First-principles data

r²SCAN predicts that Ga3AlAs2Sb2 (space group Cm) has a mean atomic volume of 26.0 Å³/atom.

HISS predicts that substitutional Ga on the Cu site in copper zinc silicon selenide (space group Pmn21) (1 out of 8) has a computed widest DOS gap near the Fermi level E_F of 1.972 eV and a computed E_LUMO − E_HOMO of 1.972 eV. In experiments on undoped Cu2ZnSiSe4 (orthorhombic, wurtzite-derived, Pmn21), the band gap is 2.2 eV.

PBEsol predicts that the (110) surface of La2Ti2O7 (space group C2/m) (17.3 Å film) has an ionization potential (IP) of 6.20 eV.

PBEsol predicts that a neutral Ce vacancy in NaCeSe2 (space group R-3m) (28-atom cell, from the pure elements) has an E_form of 3.60 eV.

HSE06 gives the (001) surface of V6Mo2Mn (space group C2/m) (12.6 Å film) an electronic density of states near the Fermi level (within about 0.2 eV) of 0.728 states/eV per atom.

PBEsol predicts that substitutional Hg on the Ag site in AgMnBr3 (space group C2/m) (x_Hg = 16.7%) has a unit-cell parameter a of 6.914 Å, a unit cell dimension b of 12.01 Å, a c-axis lattice parameter of 6.866 Å, an average of the 3 shortest interatomic distances from the doping site of 2.821 Å and a relative variation of the volume per atom of 3.038 %.

r²SCAN+SOC gives the neutral Hg vacancy in LaPdHg (space group P31m) (27-atom simulation cell) an electronic density of states near the Fermi level (within about 0.4 eV) of 0.671 states/eV per atom.

PBEsol+DMFT predicts that Ca6NiAs2 (space group P-62m) has a maximum dynamically screened moment of a d shell in the paramagnetic state of 0.022 Bohr magnetons, a max. d-shell μ_inst of 0.883 Bohr magnetons and a quasiparticle mass enhancement factor m*/m_b of 1.018.

r²SCAN+rVV10 predicts that Se substituting for Si (11-fold site) in Fe3Al2Si3 (space group P-1) (1 in 12) has a total spin moment per cell of 2 Bohr magnetons and a maximum spin magnetic moment on a single atom of 0.714 Bohr magnetons.

HSE06 gives the YRhPdIn(110) surface (space group F-43m) (4.7 Å thin film) an electronic density of states near the Fermi level (within about 0.2 eV) of 0.408 states/eV per atom.

optB88-vdW predicts that substitutional Ti on the Sn site in A15 Mo3Sn (1 out of 8) (remark: doubtful: it includes the strain energy of another functional's geometry) has a substitution energy of -1.17 eV.

HSE06 predicts that the Al3AsSb2(100) surface (space group I-4m2) (10.6 Å thin film) has a computed bandgap energy of 1.04 eV.

optB88-vdW gives Ta2NbIr (space group P42/mmc) an electronic density of states near the Fermi level (within about 0.4 eV) of 0.648 states/eV per atom.

PET-OMat-S (machine-learned potential) predicts that Y6BiSe5 (space group C2/m) has a bulk modulus B of 69 GPa.

r²SCAN+rVV10 gives Al substituting for Cu in CuPbF6 (space group P-1) (1 in 4) a substitution energy of -7.82 eV.

HSE06 gives the NbMo2(110) surface (space group I4/mmm) (11.2 Å thin film) (remark: doubtful) an electronic density of states near the Fermi level (within about 0.2 eV) of 0.563 states/eV per atom.

PBEsol gives substitutional Ag on the Ta site in tantalum monoboride (space group Cmcm) (1 out of 14) a substitution energy of 4.29 eV.

r²SCAN+D3(BJ) predicts that substitutional Cd on the In site in MgAuIn (space group F-43m) (1 out of 16) (remark: doubtful) has an electronic density of states near the Fermi level (within about 0.4 eV) of 0.409 states/eV per atom.

r²SCAN+SOC predicts that the BaSbAs(11-20) surface (space group P3m1) (9.6 Å thin film) has an electron work function of 3.48 eV.

rSCAN predicts that substitutional Sn on the Al site (site 2 of 2) in ordered In0.75Al0.25N (space group P3m1) (x_Sn = 25%) has a computed E_LUMO − E_HOMO of 0.000 eV.

HSE03 gives Hf3Si2 (space group P4/mbm) an electronic density of states near the Fermi level (within about 0.4 eV) of 0.557 states/eV per atom.

PBEsol gives the neutral Zn vacancy in YZnRhGe2 (space group I-4m2) (pure-element reservoirs, 25-atom supercell) an E_form of 0.42 eV.

PBEsol predicts that the (110) surface of cesium hexafluoroplatinate(IV) (space group Fm-3m) (6.3 Å thin film) has an ionization potential (IP) of 6.46 eV.

vdW-DF-cx gives Sr2RhGa (space group R3m) (remark: doubtful) an average Fermi velocity of 4.258 10⁵ m/s.